Calculated properties

crystal  system  method  Si-I distance (bond that the reaction forms) [Å]  Si-I Mayer bond order (bond that the reaction forms)
complex formed between HfI4 and Si(NH2)4 in the gas phase before they react to yield Hf(NH2)I3 and SiI(NH2)3  singlet; second reactant: a molecular model of an amino group; surface modeled: silicon nitride  ωB97X-D3(BJ)  3.72  0.03